reaction MoHCp(CO)3(g) + 10/3 O3(g) → Mo(s) + 5 CO2(g) + 3 CO(g) + 3 H2(g) | optB88-vdW//rev-vdW-DF2 (remark: this method missed its lab check, putting depositions too far uphill) | reaction energy from total electronic energies: -22.20 eV | Gibbs free energy of reaction at 200 °C and 1 bar partial pressure of each gas: -26.82 eV | Gibbs free energy of reaction at 300 °C and 1 bar partial pressure of each gas: -27.69 eV | Gibbs free energy of reaction at 400 °C and 1 bar partial pressure of each gas: -28.56 eV